Simulation summary

Crystal & Case & Method & Remark & Quadrupole coupling C_Q of ¹¹⁵In [MHz] \\
\hline
amorphous 3:1:1 indium-gallium-zinc oxide & In atom (bonded to 4 O; to 5 O without the defect; 2.74 Å from the defect) at an O vacancy (charge +2; the missing O was bonded to 2 In, 1 Ga and 1 Zn; nearest metals Zn at 2.3 Å, In at 2.5 Å, In at 2.7 Å, Ga at 2.9 Å and In at 3.1 Å) & HSE06 on r²SCAN geometries & such values missed their lab check, which had only other elements; a learned potential made the glass & -340 \\
amorphous indium gallium oxide with an atomic In:Ga ratio of 2:1 & In atom (bonded to 6 O at 2.10 to 2.56 Å), undefected host, quenched structure no. 3 & LAK on r²SCAN geometries & such values missed their lab check, which had only other elements; a learned potential made the glass & 91 \\
amorphous indium zinc oxide with an atomic In:Zn ratio of 2:1 & In atom (bonded to 6 O; 3.57 Å from the defect) at an O vacancy (charge +2; the missing O was bonded to 2 In and 1 Zn; nearest metals Zn at 1.5 Å, In at 2.1 Å, Zn at 2.7 Å, In at 2.9 Å and Zn at 3.1 Å) & LAK on r²SCAN geometries & such values missed their lab check, which had only other elements; a learned potential made the glass & -149 \\